r²SCAN gives an interstitial Na atom in Mg2As2O7·2H2O in No. 14 a lattice volume expansion due to a single sodium interstitial of 8.7 Å³ and a change in total magnetic moment of the cell on adding one Na atom of 0.00 μ_B.